{"formula": "FeTbSi", "sg": "P4/nmm", "xc": "DFT (r2SCAN)", "volume [Å³/atom]": 18}
{"formula": "Hg22Mg8AgGdTe32", "sg": "Cm", "xc": "r2SCAN+rVV10", "formation energy [eV/atom]": -0.4}
{"formula": "RbLa3Te4", "sg": "P63/mmc", "xc": "r2SCAN+rVV10", "formation energy [eV/atom]": -1.8}
{"formula": "Nb4In4Ba7KO24", "sg": "P-43m", "case": "(310) surface plane", "xc": "DFT (r2SCAN)", "surface energy [J/m2]": 1.2}
{"formula": "ordered Hf0.5Ti0.5Pd3", "sg": "P6_3/mmc", "case": "neutral missing Pd atom", "xc": "DFT (r2SCAN)", "change of the net moment by a vacancy [μB]": 0.00}
{"formula": "ScIrAl2", "sg": "Fm-3m", "xc": "r2SCAN+rVV10", "volume [Å³/atom]": 15}
{"formula": "Zn2Li8As2Se3", "sg": "R-3m", "xc": "hybrid DFT (HSE06)", "calculated least direct gap [eV]": 1.58, "calculated band gap with spin-orbit coupling [eV]": 1.47}
{"formula": "W18MoS35", "sg": "P3m1", "xc": "r2SCAN+rVV10", "formation energy [eV/atom]": -0.8}
{"formula": "Au", "sg": "P4132", "xc": "DFT (r2SCAN)", "formation energy [eV/atom]": 0.1}
{"formula": "H7ONGe2Cl6", "sg": "R3", "xc": "r2SCAN+rVV10", "formation energy [eV/atom]": -0.9}
{"formula": "Ni4Co6Li", "sg": "P-3m1", "xc": "DFT (r2SCAN)", "remark": "the magnetic order is undecided", "magnetic moment [μB/atom]": 1.2}
{"formula": "TlTa4Hf16C16Sb8", "sg": "C2/m", "xc": "r2SCAN+rVV10", "volume [Å³/atom]": 17}
{"formula": "Ga3CdY2Ge", "sg": "Cmcm", "case": "(151) surface plane", "xc": "DFT (r2SCAN)", "work function [eV]": 4.0}
{"formula": "Ti3SiC2 MAX phase", "case": "isolated Cu impurity", "xc": "DFT (r2SCAN)", "change of volume by one atom of Cu [Å³]": 1.8}
{"formula": "GaMnO3", "sg": "P-1", "case": "(001) surface plane, slab: large", "xc": "the study of adsorption in HSE06+D4 (starting from r2SCAN's structures)", "adsorption energy of OH by HSE06+D4 [eV]": 1.37}
{"formula": "K16B8O21", "sg": "P1", "case": "(10-1) surface plane", "xc": "DFT (r2SCAN)", "surface energy [J/m2]": 0.5}
{"formula": "ZnSO4", "sg": "Cmcm", "xc": "hybrid DFT (HSE06)", "remark": "or more", "least vertical distance from the electrons' band to the next, near its edge, in HSE06 [eV]": 3}
{"formula": "Cs2N3I", "sg": "I4/mmm", "xc": "hybrid DFT (HSE06)", "calculated least direct gap [eV]": 5.35}
{"formula": "MnAs", "sg": "Fm-3m", "xc": "DFT (r2SCAN)", "lead of parallel spins over the best other order [meV per magnetic atom]": 42}
{"formula": "Ti8C4N", "sg": "R-3m", "xc": "DFT (r2SCAN)", "magnetic moment [μB/atom]": 0.0}
{"formula": "FeLiB2O5", "sg": "P-1", "xc": "r2SCAN+U", "volume [Å³/atom]": 9}
{"formula": "SnS2", "sg": "I-42d", "xc": "r2SCAN+rVV10", "binding energy of a hydrogen-like donor [meV]": 58.9, "orbital radius of a hydrogen-like donor [Å]": 13.5, "static permittivity that screens a point charge": 9.2}
{"formula": "TcTi15Pb7KO40", "sg": "Cm", "xc": "r2SCANh", "formation energy [eV/atom]": -2.8}
{"formula": "Hf4ZnC3Bi", "sg": "P2_1/m", "xc": "DFT (r2SCAN)", "magnetic moment [μB/atom]": 0.0}